DFT results

[optB88-vdW//rev-vdW-DF2] cyclo[C(CH3)(SiCl2)CHCHCHCH]* → cyclo[C(CH3)(SiCl)CHCHCHCH]* + Cl* on the Si-terminated HfSi(210) surface (b < c < a setting) (remark: not checked against measurements): ΔE of reaction with adsorbates at infinite separation = -0.59 eV